Computed values

When a Si dangling bond (backed by three O) near the interface of SiO2 on Si0.75Ge0.25(110) strained to Si (4.3 Å into the amorphous SiO2 from interface 2, total charge 0, reaction: Si• + HCl → Si-Cl + H) is calculated with HISS (remark: one path at one site in one model; an end point may not be fully relaxed; a higher saddle may be missing; not checked against measurements), the transition-state energy, E_TS, with the bare neutral dangling bond and HCl in the gas phase as the energy zero is 1.64 eV.